{"formula": "triclinic CuAg3Bi2O8", "sg": "P-1, No. 2", "xc": "SevenNet-0 (machine-learned potential)", "bulk elastic modulus [GPa]": 105}
{"formula": "orthorhombic Ag3RhPt5", "sg": "Fmm2, No. 42", "xc": "DFT-r2SCAN", "bulk elastic modulus [GPa]": 196}
{"formula": "monoclinic LuSc3C3", "sg": "Cc, No. 9", "xc": "DFT-PBEsol", "bulk elastic modulus [GPa]": 117}
{"formula": "TaAu2Cu", "sg": "P4mm", "xc": "PET-OMAD-S (machine-learned potential)", "bulk elastic modulus [GPa]": 173}
{"formula": "ScMnFeB2", "sg": "I-4m2", "xc": "MACE-MPA-0 (machine-learned potential)", "bulk elastic modulus [GPa]": 164}
{"formula": "monoclinic ordered AgBS0.5Se1.5", "sg": "C2, No. 5", "xc": "DFT-PBEsol", "bulk elastic modulus [GPa]": 86}
{"formula": "trigonal Ca2NiC2", "sg": "P-3m1, No. 164", "xc": "DFT-PBEsol", "bulk elastic modulus [GPa]": 80}
{"formula": "hexagonal ZrNbAlC", "sg": "P-6m2, No. 187", "xc": "SevenNet-l3i5 (machine-learned potential)", "bulk elastic modulus [GPa]": 138}
{"formula": "rhombohedral Al2Mo5", "sg": "R-3m, No. 166", "xc": "EAM (force field)", "bulk elastic modulus [GPa]": 169}
{"formula": "monoclinic Ta3Mo8", "sg": "C2/m, No. 12", "xc": "EAM (force field)", "bulk elastic modulus [GPa]": 245}
{"formula": "monoclinic K6Na6Bi3Sb", "sg": "Cm, No. 8", "xc": "PET-OMat-S (machine-learned potential)", "bulk elastic modulus [GPa]": 12}
{"formula": "MgCd2Zn3S6", "sg": "P31m", "xc": "DFT-PBEsol", "bulk elastic modulus [GPa]": 67}
{"formula": "orthorhombic Pd2NiPt3Si4", "sg": "Amm2, No. 38", "xc": "DFT-PBEsol", "bulk elastic modulus [GPa]": 208}
{"formula": "tetragonal CaNi4Si2", "sg": "I4/mcm, No. 140", "xc": "PET-OMat-S (machine-learned potential)", "bulk elastic modulus [GPa]": 144}
{"formula": "tetragonal Ta2NbSe12I", "sg": "P-421c, No. 114", "xc": "DFT-PBEsol", "bulk elastic modulus [GPa]": 23}
{"formula": "trigonal ordered In0.5Al0.5P0.5Sb0.5", "sg": "P3m1, No. 156", "xc": "DFT-HSE06", "bulk elastic modulus [GPa]": 59}